Simulation summary

At the r2SCAN+D3(BJ)+SOC level, a neutral vacancy on the La sublattice (14-fold site) in Mg3La4Zn [#123] (32-atom cell, μi = μi(pure element)) (remark: doubtful: it includes the strain energy of another functional's geometry) shows an E_f of 1.97 eV.

According to DFT-PBEsol, a neutral Sn interstitial in SnGe7Si4 [Pm] (24-atom cell, from the pure elements) (remark: doubtful: the cell, or its vacuum, may be too small for this result) has an E_f of 2.64 eV.

According to DFT-r2SCAN, a neutral vacancy on the S sublattice (site 6 of 6) in Mo3SnS6Se2 [#156] (36-atom cell, μi = μi(pure element)) (remark: doubtful: it includes the strain energy of another functional's geometry) has an E_f of 3.35 eV.

According to DFT-PBEsol, a neutral interstitial F atom in RbPb2Br5 [#140] (32-atom cell, μi = μi(pure element)) has an E_f of -0.76 eV.